Calculations on TiGeSb [P4/nmm] with r2SCAN meta-GGA yield a volume-normalized absorption cross section of a small nanosphere in water (400–700 nm) of 7.3 μm²/μm³ and a volume-normalized absorption cross section of a small nanosphere in water (700–1350 nm) of 4.2 μm²/μm³.
Calculations on Ag2PPd6 [Fm-3m] with r2SCAN meta-GGA yield a principal EFG component Vzz at the Ag site of 0.00 ×10²¹ V/m² and a principal EFG component Vzz at the P site of 0.00 ×10²¹ V/m².
With r2SCAN meta-GGA, we obtain for RhY2 [Pnma] a volume-normalized absorption cross section of a small nanosphere in water (400–700 nm) of 16 μm²/μm³ and a volume-normalized absorption cross section of a small nanosphere in water (700–1350 nm) of 6.3 μm²/μm³.
With r2SCAN meta-GGA, we obtain for Y5RhZn4 [P4/mmm] a volume of 22.1 A^3/atom.
With r2SCAN meta-GGA, we obtain for MgNbO6Ta [P21212] a principal EFG component Vzz at the Ta site of 16.6 ×10²¹ V/m², a η of the EFG at Ta of 0.45, a Ta quadrupolar coupling magnitude of 1274 MHz, a highest Ta NQR frequency of 267 MHz, a principal EFG component Vzz at the Nb site of 7.20 ×10²¹ V/m² and a η of the EFG at Nb of 0.32.
With r2SCAN meta-GGA, we obtain for IrMoV14 [P4/mmm] a total spin magnetization with SOC of 2.84 μB per formula unit.
Calculations on ordered ScHf0.25Zr0.75N2 [R-3m] with r2SCAN meta-GGA yield a N_3d(EF) of Sc in states/(eV·Sc atom) of 0.29, a N_5d(EF) of Hf in states/(eV·Hf atom) of 0.37, a N_4d(EF) of Zr in states/(eV·Zr atom) of 0.50 and a N_2p(EF) of N in states/(eV·N atom) of 0.090.
With r2SCAN meta-GGA, we obtain for AcAl3CaO7 [P21] a principal EFG component Vzz at the Ca site of -2.94 ×10²¹ V/m², a η of the EFG at Ca of 0.88, a Ca quadrupolar coupling magnitude of 2.90 MHz, a highest Ca NQR frequency of 0.570 MHz, a principal EFG component Vzz at the Ac site of -39.8 ×10²¹ V/m² and a η of the EFG at Ac of 0.28.
With r2SCAN meta-GGA, we obtain for BInPt4 [C2/c] an average Bader charge of Pt of -0.37 e, an average Bader charge of In of 1.00 e and an average Bader charge of B of 0.47 e.
Calculations on Ga4Mg5 [C2/m] with r2SCAN meta-GGA yield a real dielectric function ε1(633 nm) of -6.0 and an Im(ε) at 633 nm of 29.
Calculations on MgVB4 [P6/mmm] with r2SCAN meta-GGA yield a real dielectric function ε1(633 nm) of 0.93 and an Im(ε) at 633 nm of 13.
With r2SCAN meta-GGA, we obtain for Mn3Pt12Sc [P4/mmm] a N_3d(EF) of Sc in states/(eV·Sc atom) of 0.21, a N_3d(EF) of Mn in states/(eV·Mn atom) of 0.20 and a N_5d(EF) of Pt in states/(eV·Pt atom) of 0.82.
Calculations on Bi2In4S9 [P-3c1] with r2SCAN meta-GGA yield a formation energy of -0.60 eV per atom.
Calculations on Mg2MnNpO8 [Cmmm] with r2SCAN meta-GGA yield a computed energy band gap of 0.47 eV.
With r2SCAN+rVV10, we obtain for BiK2PuSe4 [P2/m] a Pu 5f orbital occupancy per atom of 5.3, an occupied Pu 5f band center relative to the valence band maximum of -0.60 eV, a Se 4p orbital occupancy per atom of 4.8 and an occupied Se 4p band center relative to the valence band maximum of -2.36 eV.
Calculations on Am6O12W [R-3] with HSE06 hybrid DFT yield a computed Eg^dir of 2.16 eV.
Calculations on Ba2CaPt4Zn3 [P-4m2] with r2SCAN meta-GGA yield a distance between the nearest platinum and zinc atoms of 2.56 Å, a distance between the nearest calcium and platinum atoms of 2.81 Å and a distance between the nearest barium and zinc atoms of 3.40 Å.
Calculations on As2Ga2ORb2 [C2/m] with r2SCAN+rVV10 yield an energy separation between the two highest valence bands of 0.01 eV.
With HSE06 hybrid DFT, we obtain for CKNSe [P21/c] a computed Eg^dir of 4.95 eV and a computed band gap including spin-orbit coupling of 4.91 eV.
With r2SCAN meta-GGA, we obtain for Ti3Rh2Sn3 [P-62m] a Ti-projected spin moment magnitude from a calculation with spin-orbit coupling of 0.38 μB and a total spin magnetization with SOC of 0.49 μB per formula unit.
With r2SCAN meta-GGA, we obtain for Sr2TeF2 [I4/mmm] a shear modulus μ of 26.7 GPa, a tensile modulus of 68.1 GPa, a Poisson's ratio ν of 0.28, a ρ_calc of 4.96 g/cm3, a bulk modulus B of 50.5 GPa and a universal anisotropy index (5G_V/GR + KV/KR − 6) of 0.39.
Calculations on Au3LaSc2 [P4/mmm] with r2SCAN meta-GGA yield an absorptive part of the interband relative permittivity at 3 eV of 7.6 and an absorptive part of the interband relative permittivity at 5 eV of 7.9.
With r2SCAN meta-GGA, we obtain for AcBS3 [Pna21] a principal EFG component Vzz at the Ac site of 15.7 ×10²¹ V/m², a η of the EFG at Ac of 0.69, a principal EFG component Vzz at the B site of 2.48 ×10²¹ V/m², a η of the EFG at B of 0.09, a B quadrupolar coupling magnitude of 2.43 MHz and a highest B NQR frequency of 1.22 MHz.
Calculations on CsO6PaPu [Imma] with HSE06 hybrid DFT yield a computed energy band gap of 2.31 eV.